DFT results

compound, space group, case, theory, result, expt.
YIr3B, No. 221, -, "r2SCAN, for the best-conducting or the mean polarisation", lowest plasmon energy for the most conductive or the average polarisation 14.10 eV, -
LaReH10, No. 187, -, r2SCAN, theoretical direct band gap 2.10 eV, -
LiCN2H, No. 146, -, HSE06, theoretical direct band gap 5.08 eV, -
RuAl2, I4/mmm, -, r2SCAN+rVV10, E_form -0.73 eV/atom, -
K3BaMgSi, P4/nmm, -, "r2SCAN, for the best-conducting or the mean polarisation", lowest plasmon energy for the most conductive or the average polarisation 6.29 eV, -
simmonsite Na2LiAlF6, -, -, r2SCAN+rVV10, static dielectric constant κ 6.5, -
MgAlBO4, Pnma, -, HSE06, optical dielectric constant 2.78; lowest optical phonon frequency at Γ 134 cm-1; highest zone-centre vibrational frequency including the LO shift 1237 cm-1, -
MgBe2N2, No. 164, "temperature: 300, carriers: holes, doping: 19", derived from HSE06 and from r2SCAN's bands with HSE06's correction to the gap (with spin-orbit coupling), bandgap calculated with spin–orbit coupling (SOC) 5.41 eV, -
KNaBe2Sb2, No. 187, "temperature: 300, grain: 50", r2SCAN, "LTC in the direction of easiest heat flow at 300 K from the phonon Boltzmann equation at the r2SCAN level 7.78 W/(m·K); isotopically pure average lattice thermal conductivity at 300 K (r2SCAN, BTE) 5.57 W/(m·K); fractional four-phonon contribution to the inverse lifetime of heat-carrying phonons at 300 K from Boltzmann transport theory at the r2SCAN level 27 %; r2SCAN BTE mean free path Λ50 at 50% thermal conductivity accumulation at 300 K 25.6 nm; ratio of polycrystalline to single-crystal lattice thermal conductivity for 50 nm grains at 300 K in r2SCAN 58 %", -
Cs2NaLuF6, Fm-3m, -, r2SCAN, theoretical direct band gap 7.02 eV, -
Heusler Ni2MnSn, No. 225, -, r2SCAN, total magnetic moment per atom 1.11 μB per atom, saturation moment per atom = 1.02 μB
K2OsO2(OH)4, No. 139, -, r2SCAN+rVV10, ρ 4.57 g/cm^3; E_compound − E_competing phases 240 meV/atom; cohesive energy Ec 3.96 eV/atom, -